Computed values

At the r2SCAN, against HSE06's band edges level, O vacancy in orthorhombic SrSnO3 (Pnma) shows a donor energy level below the bottom of the conduction band of 0.79 eV and a deepest defect level measured from the nearest band edge of 0.99 eV.
At the r2SCAN, against HSE06's band edges level, the hydrogen interstitial (H_i) in AlCd2CuTe4 (I-42m) shows a donor energy level below the bottom of the conduction band of 0.90 eV, an acceptor level position above E_v of 0.89 eV, a deepest defect level measured from the nearest band edge of 0.89 eV and an E_f(H_i⁺, E_F = E_VBM) of 0.99 eV.